{"formula": "alpha-Al2O3", "case": "native oxygen interstitial next to a substitutional hafnium impurity at the aluminum site (O(i)–Hf(Al)), ground-state structure at each charge state q", "xc": "hybrid DFT (HSE06)", "remark": "not checked against measurements", "trap level Et − Ev (+/−) [eV]": 3.42, "dε(+1/-1)/dP, referenced to the VBM [meV/GPa]": -3, "pressure derivative of the (+1/-1) level depth below the conduction-band minimum [meV/GPa]": 55}
{"formula": "gaseous Zn(dmae)2", "case": "name: bis(2-dimethylaminoethoxo)zinc", "xc": "G0W0@ωB97X-D3(BJ)//ωB97X-D3(BJ)", "negative of the energy of occupied level 1 relative to vacuum, counted from the highest, degenerate levels grouped [eV]": 8.4}
{"formula": "(110) superlattice composed of the perovskites CaTiO3 and CaZrO3", "case": "1 cation planes alternating with 1, at zero stress, P21/c space group, pseudo-cubic axes ordered a ≤ b", "xc": "r²SCAN+rVV10", "remark": "this method missed its lab check", "frequency of the a-polarised soft phonon [cm^-1]": 204, "frequency of the soft mode polarized along b [cm^-1]": 147, "frequency of the c-polarised soft phonon [cm^-1]": 131, "relative weight of the soft mode in the phonon part of the permittivity (E ∥ a)": 0.13, "fraction of the b-axis ionic permittivity due to the soft mode": 0.15, "soft-mode fraction of the ionic dielectric constant along c": 0.17}
{"formula": "hexagonal wurtzite Al0.67Sc0.33N(0001) slab between the Si-terminated (111) surfaces of two CoSi2 electrodes shorted together", "case": "8 cation planes thick, ordered alloy with zigzag chains of the rarer cation, fluorite-type CoSi2 strained to fit the film, abrupt single-domain model, polarized from bottom to top, with one N vacancy in the outermost layer at the bottom interface, one per 83 Å², neutral cell", "xc": "LDA on r²SCAN+rVV10 geometries", "remark": "not checked against measurements; an electrode reconstructed", "uncorrected vacancy formation energy referenced to N2 at 0 K [eV]": 3.05}
{"formula": "cleavage of the SiH-Si bond beneath the dimer of the H-capped Si9 cage model of Si(100) by HF2⁻ in water", "case": "associative attack at 1 molar etchant, with 3 more water molecules included explicitly", "xc": "ωB97M-V/SMD//B3LYP-D4", "remark": "this method missed its lab check", "electronic energy of the pre-reaction complex with respect to the separated reactants [kJ mol⁻¹]": -22.8, "electronic energy of TS1 (Si–F bond formation and 2 H transfers) relative to the separated reactants [kJ mol⁻¹]": 8.4, "electronic energy of INT (adduct) relative to infinitely separated reactants [kJ mol⁻¹]": 5.0, "SCF energy of TS2 relative to the separated reactants, Si-Si bond rupture with H transfer [kJ mol⁻¹]": 50.1, "ΔEel(separated reactants → product complex) [kJ mol⁻¹]": -115.7}
{"formula": "zinc blende SiGe", "case": "substitutional platinum impurity at the silicon site (PtSi), an ordered alloy, charge +1, spin 1/2, about C3v symmetry, nucleus: Ge with 4 Si at 2.40 to 2.41 Å, 6.12 Å from the atom with the most spin, mean of 3 alike", "xc": "DD-PBE0 on HSE06 geometries", "remark": "sensitive to the k-mesh", "integrated spin magnetization in the atom's Voronoi volume [electrons]": 0.015}
{"formula": "Ru", "sg": "P6_3/mmc", "case": "Si-Cl pair (Si on Ru's site and Cl off-centre on a vacant Ru site), separated by 3.21 Å, their lattice sites by 2.71 Å, no host atom adjacent to both, 4 Ru around Cl, 96-site supercell", "xc": "DFT (r2SCAN)", "d_min(Cl-Ru) [Å]": 2.35, "off-center displacement of Cl [Å]": 0.54}
{"formula": "the aqueous cleavage of the Si-Si bond of SiH2(NH2)-SiH3 (a cluster model of silicon-rich nitride) by HF", "case": "3 further explicit waters, etchant at 1 mol/L, associative path", "xc": "DLPNO-CCSD(T)/CBS//B3LYP-D4 plus ωB97M-V/SMD solvation", "remark": "this method missed its lab check; the change with temperature is unreliable; probably overstates the barrier, as another protonated group would leave first", "lg(k/s⁻¹) per bond from Eyring theory at 80 °C and c(etchant) = 1 mol/L": -1.1}